Simulation summary

## O6 Ru2 V1 (Pc, #7)
r2SCAN+U results
maximum local magnetic moment: 0.82 μ_B
saturation magnetization: 0.00 T

## In1 Ta1 V2 (P4/mmm, #123)
r2SCAN results
maximum local magnetic moment: 2.61 μ_B
saturation magnetization: 0.00 T
modulus of the electron spin polarization P(E_F): 0.00 %

## Ca1 Si2 Sr4 (C2/m, #12)
r2SCAN results
remark: the magnetic order is undecided
maximum local magnetic moment: 0.08 μ_B
saturation magnetization: 0.01 T
modulus of the electron spin polarization P(E_F): 5 %

## Ga5 O4 Ti1 (P-1, #2)
r2SCAN results
remark: the magnetic order is undecided
maximum local magnetic moment: 0.64 μ_B
saturation magnetization: 0.00 T
modulus of the electron spin polarization P(E_F): 0.00 %
min(E_non-FM) − E_FM: -3 meV per magnetic atom